DFT results

| Formula | System | Theory | Remark | E_t − E_v (+3/+2), 4H-SiC [eV] | E_t − E_v (+2/+1), 4H-SiC [eV] | E_t − E_v (+1/0), 4H-SiC [eV] | E_t − E_v (0/-1), 4H-SiC [eV] |
|---|---|---|---|---|---|---|---|
| O on C's site with added H near the interface of nitrided SiO2 on the polar faces of 4H-SiC | 0.9 Å into the 4H-SiC from interface 1 (4H-SiC Si face (0001), SiO₂ nitrided) | HISS | one site in one model; a metastable level in HSE06; the same calculation in HSE06 missed its lab check | 1.15 | 0.83 | 3.11 | 3.17 |